Calculated properties

Within r2SCAN, an O atom (bonded to 2 In and 1 Zn; 3.89 Å from the defect) at interstitial H (charge +1; as a hydroxyl; nearest metals In at 2.5 Å, In at 2.6 Å, In at 2.7 Å, Zn at 2.9 Å and Ga at 3.2 Å) in amorphous InGaZnO4 of low density (4.75 g/cm³) (remark: not checked against measurements; a learned potential made the glass; without the cell's charged background, about 0.2 eV higher per unit of positive charge; with the core hole its sign may differ) is found to have an initial-state O 1s binding-energy shift (relative to its element's mean in the defect-free film) of 0.04 eV and an initial-state O 1s binding-energy shift (relative to the same atom without the defect) of 0.22 eV.